{"compound": "a-InGaZnO4 at a low density of 5.53 g/cm³", "system": "O atom (bonded to 1 Ga and 3 Zn at 1.91 to 2.19 Å), defect-free, quenched sample 5", "method": "r2SCAN with semicore states", "remark": "such values missed their lab check; a learned potential made the glass", "C_Q(¹⁷O) [MHz]": 4.24}